Calculated properties

Mo3N (P6322) was studied in HSE06, where its D(E) averaged from about 0.2 eV below to about 0.2 eV above E$_{F}$ equals 0.533 states/eV per atom.
Within HSE06, GeSi$_{6}$C (R3m, rhombohedral) (P = 10 GPa) is found to have a D(E) averaged from about 0.2 eV below to about 0.2 eV above E$_{F}$ of 0.017 states/eV per atom.
Within LDA, Ta$_{5}$Ru$_{3}$ (P4/mmm, tetragonal) (remark: doubtful: the average over energy may be far from the value at the Fermi level itself, and can even change the other way) is found to have a D(E) averaged from about 0.2 eV below to about 0.2 eV above E$_{F}$ of 1.057 states/eV per atom.
Within HSE06, Ta$_{5}$V (P4/mmm, tetragonal) (+3% strain applied along the [110] axis) is found to have a D(E) averaged from about 0.2 eV below to about 0.2 eV above E$_{F}$ of 1.136 states/eV per atom, an E$_{strained}$ − E$_{unstrained}$ of 9.337 meV per atom and a uniaxial stress σ (positive in tension) of 5.072 GPa.
ordered Sn$_{0.25}$Ge$_{0.75}$ (R3m, rhombohedral) ((0001) biaxial strain, ε = +0.5%) was studied in GGA-PBEsol, where its D(E) averaged from about 0.2 eV below to about 0.2 eV above E$_{F}$ equals 0.071 states/eV per atom, its E$_{strained}$ − E$_{unstrained}$ equals 0.527 meV per atom and its avg. in-plane stress (+ = tension) equals 0.645 GPa.
Sc$_{2}$Co$_{3}$Ir (R-3m, rhombohedral) was studied in mBEEF, where its D(E) averaged from about 0.2 eV below to about 0.2 eV above E$_{F}$ equals 1.016 states/eV per atom.
ZrPtSe$_{2}$Te$_{2}$ (P3m1, trigonal) was studied in LDA, where its D(E) averaged from about 0.2 eV below to about 0.2 eV above E$_{F}$ equals 0.240 states/eV per atom.
RhSn (P6$_{3}$/mmc, hexagonal) was studied in LDA+SOC, where its D(E) averaged from about 0.2 eV below to about 0.2 eV above E$_{F}$ equals 0.378 states/eV per atom and its average v$_{F}$ equals 7.513 10⁵ m/s.
Ti5Cu (Cmmm) was studied in r²SCAN, where its D(E) averaged from about 0.2 eV below to about 0.2 eV above E$_{F}$ equals 1.405 states/eV per atom.
Within r²SCAN, SrLa$_{2}$Zn$_{3}$ (P4/mmm, tetragonal) is found to have a D(E) averaged from about 0.2 eV below to about 0.2 eV above E$_{F}$ of 0.760 states/eV per atom, an orientationally averaged unscreened plasma frequency of 3.458 eV, a ħω_p,ab of 3.651 eV, an unscreened plasma frequency along c of 3.036 eV, an orientation-averaged ρλ product of 20.05 10⁻¹⁶ Ω m² and a (ρλ)_ab of 17.99 10⁻¹⁶ Ω m².
ordered Sn$_{0.375}$Si$_{0.125}$Ge$_{0.5}$ (Amm2, orthorhombic) ((100) biaxial strain, ε = +0.5%) was studied in r²SCAN, where its D(E) averaged from about 0.2 eV below to about 0.2 eV above E$_{F}$ equals 0.051 states/eV per atom, its E$_{strained}$ − E$_{unstrained}$ equals 0.552 meV per atom and its avg. in-plane stress (+ = tension) equals 0.624 GPa.
Within HSE06, NbPtZn (Cmcm) (remark: doubtful: it relaxed to a cell whose proportions differ from the given one's by over 8%) is found to have a D(E) averaged from about 0.2 eV below to about 0.2 eV above E$_{F}$ of 0.303 states/eV per atom.
Within r2SCAN+rVV10, VSe2 (P63/mmc) (on the lattice of VS2) is found to have a D(E) averaged from about 0.2 eV below to about 0.2 eV above E$_{F}$ of 0.168 states/eV per atom, a spin polarisation near the Fermi level of -12.33 % and a maximum atom-resolved spin moment of 0.975 μB.
Y3Sb2S (P-3m1) was studied in r2SCAN+SOC, where its D(E) averaged from about 0.2 eV below to about 0.2 eV above E$_{F}$ equals 0.278 states/eV per atom.
Within r2SCAN+SOC, RhAl$_{2}$ (Cmcm, orthorhombic) is found to have a D(E) averaged from about 0.2 eV below to about 0.2 eV above E$_{F}$ of 0.258 states/eV per atom.
Within r²SCAN, ordered TiSb$_{0.5}$P$_{0.5}$ (P6$_{3}$/mmc, hexagonal) (lattice fixed to that of Zr$_{2}$SbP) is found to have a D(E) averaged from about 0.2 eV below to about 0.2 eV above E$_{F}$ of 0.508 states/eV per atom.